| Crystal | Space group | System | Functional | Workfunction [eV] |
|---|---|---|---|---|
| tetragonal Ag1 Mg2 Pt1 (110) | P4/mmm | 4.4 Å film | DFT-PBE | 3.74 |
| TaWCO | P3m1 | (11-20) surface, 4.5 Å film | DFT-PBE | 4.38 |